Computed values

Crystal	Space group	Case	Functional	Remark	Result
La3CuSnSe7	P63	+1% biaxial strain in the (0001) plane	HSE	-	calculated Eg 2.33 eV
Fe4PtNi	Cmmm	+0.8% biaxial strain in the (001) plane	r²SCAN	-	near-Fermi-level density of states (DOS, window half-width ≈ 0.2 eV) 0.741 states/eV per atom; spin polarisation near the Fermi level -60.73 %; largest atomic spin magnetic moment 2.913 μB
LaGaN2	P3121	-	MACE-MPA-0 (machine-learned potential)	-	softest optical mode frequency at q = 0 (negative if unstable) 66.07 cm-1
ordered WSe0.5Te1.5	Pm	-	HSE06+D3(BJ)	doubtful: it includes the strain energy of another functional's geometry	formation enthalpy -0.20 eV per atom
V2CrMn	P4/mmm	-	GGA-PBEsol	-	elastic modulus C13 135.4 GPa; elastic modulus C33 489.0 GPa; elastic modulus C44 80.45 GPa; νH 0.309; polycrystalline longitudinal elastic wave velocity vl 7.336 km s⁻¹; transverse acoustic velocity vT in polycrystalline form 3.855 km s⁻¹
Pd5Si2	C2/c	external pressure of 8 GPa	GGA-PBEsol	-	near-Fermi-level density of states (DOS, window half-width ≈ 0.4 eV) 0.323 states/eV per atom
CdAl2O4 (cadmium aluminum oxide)	Imma	-	HSE03	-	calculated minimum vertical band gap 3.633 eV; directionally averaged hole effective mass (harmonic mean) 1.087 m₀; GH 91.45 GPa; Hill-averaged Young's modulus 237.5 GPa; νH 0.299; polycrystalline longitudinal elastic wave velocity vl 7.837 km s⁻¹
Sn2GePb	P-6m2	-	r²SCAN	-	mass density 6.405 g/cc; average nearest-neighbour interatomic distance 2.723 Å; cell parameter a 4.535 Å; c-axis length 15.06 Å; ⟨d⟩ from the Pb site to its 4 NNs 2.885 Å
TiNb3CN3	P3m1	-	vdW-DF3-opt2	-	near-Fermi-level density of states (DOS, window half-width ≈ 0.2 eV) 0.442 states/eV per atom
Cu3FePdNi3	P4mm	-	EAM (force field)	-	elastic modulus C44 86.96 GPa; νH 0.318; polycrystalline longitudinal elastic wave velocity vl 4.792 km s⁻¹; transverse acoustic velocity vT in polycrystalline form 2.474 km s⁻¹; elastic-constant Debye temperature TD 361.0 K
Co9AgCu2	P-1	-0.5% (001) biaxial strain	GGA-PBEsol	-	maximum distance from Ag to its first-shell neighbors 2.579 Å; relative change in the (001) interplanar spacing 0.614 %
C2H6S2	P212121	-	r2SCAN+D3(BJ)	-	directionally averaged hole effective mass (harmonic mean) 3.664 m₀